Simulation summary

1. Al₃Ta (I4/mmm), D0₂₂ type, tensile loading along [100] superimposed on 8 GPa hydrostatic pressure held fixed, remaining stresses relaxed, stress and strain referred to the pressurized reference state: GGA-PBEsol true tensile stress at 1% strain 2.41 GPa, true tensile stress at 2.5% strain 5.98 GPa, true tensile stress at 5% strain 11.7 GPa, true tensile stress at 7.5% strain 16.8 GPa, true tensile stress at 10% strain 20.9 GPa, true tensile stress at 12.5% strain 23.7 GPa
2. Al₂Pt (Fm3̄m), fluorite phase, relaxed tensile test along [100], constant confining pressure of 8 GPa, σ and ε referenced to the hydrostatically compressed crystal: r²SCAN (remark: past the first instability in r2SCAN) true tensile stress at 10% strain 8.52 GPa, true tensile stress at 12.5% strain 10.2 GPa, true tensile stress at 15% strain 12.4 GPa, true tensile stress at 17.5% strain 14.6 GPa, true tensile stress at 20% strain 17.1 GPa, true tensile stress at 22.5% strain 20.0 GPa
3. AlCo (Pm3̄m), tensile loading in the [110] direction, uniaxial stress state: r²SCAN (remark: run without spin, though a magnetic state lies lower at the highest stress; past the first instability in r2SCAN) true tensile stress at 27.5% strain 40.0 GPa, true tensile stress at 30% strain 39.4 GPa
4. GaSb (F4̄3m), tensile loading in the [100] direction, uniaxial stress state: RPBE true tensile stress at 15% strain 7.47 GPa, true tensile stress at 17.5% strain 8.34 GPa, true tensile stress at 20% strain 9.00 GPa, true tensile stress at 22.5% strain 9.52 GPa, true tensile stress at 25% strain 9.91 GPa, true tensile stress at 27.5% strain 10.1 GPa
5. Rh₂Si (Pnma), Co₂Si-type phase, cell edges b < a < c, stretched along [010] with zero transverse and shear stresses: RPBE true tensile stress at 1% strain 1.94 GPa, true tensile stress at 2.5% strain 4.70 GPa, true tensile stress at 5% strain 8.84 GPa, true tensile stress at 7.5% strain 12.0 GPa, true tensile stress at 10% strain 14.4 GPa
6. Pt₂Si (I4/mmm), tensile loading in the [100] direction, uniaxial stress state: GGA-PBEsol true tensile stress at 1% strain 1.58 GPa, true tensile stress at 2.5% strain 3.97 GPa, true tensile stress at 5% strain 7.71 GPa, true tensile stress at 7.5% strain 11.6 GPa, true tensile stress at 8.8% strain 13.4 GPa
7. Al₂Cu (I4/mcm), C16 structure, uniaxial tension along [100], all other stress components relaxed: RPBE true tensile stress at 1% strain 1.40 GPa, true tensile stress at 2.5% strain 3.48 GPa, true tensile stress at 5% strain 6.32 GPa, true tensile stress at 7.5% strain 9.13 GPa, true tensile stress at 8.8% strain 9.47 GPa, true tensile stress at 10% strain 10.0 GPa
8. GeTe (R3m), polar rhombohedral structure, in uniaxial strain normal to (10-10), lateral lattice held: GGA-PBEsol true tensile stress at 0.6% strain 0.54 GPa, true tensile stress at 1.2% strain 1.08 GPa, true tensile stress at 1.65% strain 1.24 GPa
9. BaO₃Ti (P4mm), tetragonal perovskite, [101] uniaxial tensile stress, remaining stresses relaxed to zero: GGA-PBEsol (remark: in r2SCAN the structure is unstable, or nearly so, even before it's strained) true tensile stress at 10% strain 8.87 GPa, true tensile stress at 11.2% strain 9.35 GPa, true tensile stress at 11.9% strain 9.51 GPa
10. FLi (Fm3̄m), tensile loading in the [111] direction, uniaxial stress state: r²SCAN true tensile stress at 1% strain 1.70 GPa, true tensile stress at 2.5% strain 4.03 GPa, true tensile stress at 5% strain 7.78 GPa, true tensile stress at 7.5% strain 11.5 GPa, true tensile stress at 10% strain 14.9 GPa, true tensile stress at 12.5% strain 17.9 GPa
11. O₂Ti (P4₂/mnm), rutile-type, [001] uniaxial tension, all other stress components relaxed: r²SCAN (remark: past the first instability in r2SCAN) true tensile stress at 30% strain 51.3 GPa, true tensile stress at 32.5% strain 52.0 GPa, true tensile stress at 35% strain 52.2 GPa, true tensile stress at 37.5% strain 52.2 GPa, true tensile stress at 40% strain 51.8 GPa, true tensile stress at 42.5% strain 51.2 GPa
12. NTi (Fm3̄m), ordered substitutional alloy with Si occupying 1/8 of the N sites, neutral Ti8N7Si cell of symmetry Fm-3m, in tension along [100], other stresses relaxed: GGA-PBEsol true tensile stress at 1% strain 4.77 GPa, true tensile stress at 2.5% strain 11.0 GPa, true tensile stress at 5% strain 19.1 GPa, true tensile stress at 7.5% strain 24.9 GPa, true tensile stress at 10% strain 28.7 GPa, true tensile stress at 12.5% strain 30.5 GPa
13. GeNi (Pnma), MnP-type phase, cell edges b < a < c, stretched along [001] with zero transverse and shear stresses: RPBE true tensile stress at 1% strain 0.95 GPa, true tensile stress at 2.5% strain 2.17 GPa, true tensile stress at 5% strain 4.21 GPa, true tensile stress at 7.5% strain 5.95 GPa, true tensile stress at 8.8% strain 6.46 GPa, true tensile stress at 10% strain 6.59 GPa
14. NZr (Fm3̄m), tensile loading in the [111] direction, uniaxial stress state: GGA-PBEsol (remark: past the first instability in r2SCAN) true tensile stress at 20% strain 61.2 GPa, true tensile stress at 22.5% strain 67.4 GPa, true tensile stress at 25% strain 73.0 GPa, true tensile stress at 27.5% strain 77.9 GPa, true tensile stress at 30% strain 82.2 GPa, true tensile stress at 32.5% strain 86.0 GPa
15. CW (P6̄m2), WC-type, uniaxial tension along [21̄1̄3], other stress components relaxed: GGA-PBEsol (remark: past the first instability in r2SCAN) true tensile stress at 15% strain 61.0 GPa, true tensile stress at 17.5% strain 61.6 GPa, true tensile stress at 20% strain 59.4 GPa
16. Ru (P6₃/mmc), ordered substitutional alloy with Sn occupying 1/16 of the Ru sites, charge-neutral Ru₁₅Sn cell with P6̄m2 symmetry, under [0001] uniaxial tensile stress, remaining stresses zero: GGA-PBEsol true tensile stress at 15% strain 33.5 GPa, true tensile stress at 17.5% strain 32.1 GPa
17. Co (Fm3̄m), tensile loading in the [100] direction, uniaxial stress state: r²SCAN true tensile stress at 1% strain 1.63 GPa, true tensile stress at 2.5% strain 4.30 GPa, true tensile stress at 5% strain 8.94 GPa, true tensile stress at 7.5% strain 13.4 GPa, true tensile stress at 10% strain 18.0 GPa, true tensile stress at 12.5% strain 21.9 GPa